Computed values

DFT-r2SCAN predicts that a (010)-oriented surface of Ta<sub>2</sub>O<sub>5</sub> in Cmmm, #65 (19.7 Å thick layer) has a mean nearest-neighbor separation of 1.933 Å, a film thickness (nucleus to nucleus) of 17.57 Å and a min. internuclear distance of 1.882 Å.

rigid-ion Morse (force field) gives ordered Ge<sub>0.5</sub>Sn<sub>0.25</sub>Si<sub>0.25</sub>O<sub>2</sub> in Pm, #6 a cell volume per atom of 10 Å³ per atom.

DFT-PBE gives WZ InAs (remark: doubtful: it includes the strain energy of another functional's geometry) an E<sub>f</sub> of -0.2 eV per atom. Experimentally, InAs (F-43m) has a formation enthalpy of -58.6 kJ/mol (298 K).

DFT (LDA) predicts that a (110)-oriented surface of Nb<sub>2</sub>WMo<sub>2</sub> in C2/m, #12 (8.5 Å thick layer) has a workfunction of 4.1 eV.

DFT-PBEsol predicts that a cobalt atom occupying a nickel lattice site (Co<sub>Ni</sub>) in TiNiSi<sub>2</sub> in Pmmm, #47 (substituted fraction x = 1/8) has a substitution energy of 0.1 eV.

DFT-PBE predicts that hexagonal FeSe in P6<sub>3</sub>/mmc, #194 has an electronic DOS in a window of about ±0.4 eV centered on the Fermi energy of 1.126 states/eV per atom, a spin polarization near the Fermi level of -43.98 % and a maximum spin magnetic moment on a single atom of 2.270 μ_B.

PET-OMat-S (machine-learned potential) gives a neutral carbon interstitial (C<sub>i</sub>) in ZrTa<sub>2</sub>C<sub>3</sub> in Pmmn, #59 (24 atoms per supercell, pure elements as reference) a formation enthalpy of 4.5 eV.

DFT-r2SCAN gives an indium atom occupying an aluminum lattice site (In<sub>Al</sub>) in Y<sub>2</sub>AlSi<sub>2</sub> in Immm, #71 (x_In = 14.3%) an electronic DOS in a window of about ±0.4 eV centered on the Fermi energy of 0.396 states/eV per atom.

DFT-PBEsol gives the (11-20) surface of AgAlTe2 in P3m1 (4.4 Å film) an E<sub>vac</sub> − E<sub>VBM</sub> of 5.6 eV.

LDA+SOC predicts that a 2D slab of γ-GaSe (layer count 1) has a CBM depth below vacuum of 4.1 eV. Experimentally, GaSe (phase not stated) has an electron affinity of 3.35 eV.

mBJ predicts that Al<sub>2</sub>GaBAs<sub>4</sub> in P-42m, #111 has an orientationally averaged effective hole mass (harmonic average) of 0.262 m_e.

SevenNet-l3i5 (machine-learned potential) gives PdNiGe<sub>2</sub> in Pmn2<sub>1</sub>, #31 an E<sub>f</sub> of -0.4 eV per atom.

DFT-PBE predicts that Ti substituting for Ga (next to 4 P) in In4Ga2P3Sb3 in P3m1 (25% Ti) has a M<sub>tot</sub> per cell of 1.008 μ_B and a maximum spin magnetic moment on a single atom of 0.658 μ_B.

PBE+D3(BJ) gives a 2D slab of ordered WS<sub>1.5</sub>Te<sub>0.5</sub> in Pmc2<sub>1</sub>, #26 (layer count 1) an orientationally averaged effective hole mass (harmonic average) of 0.521 m_e.

DFT-PBE gives the (110) surface of Li2O in Fm-3m (4.9 Å film) an E<sub>vac</sub> − E<sub>VBM</sub> of 4.7 eV.

DFT-r2SCAN predicts that ordered Sn<sub>0.25</sub>Ge<sub>0.75</sub>Te in Cm, #8 has a calculated HOMO-LUMO energy gap ΔE<sub>HL</sub> of 0.117 eV.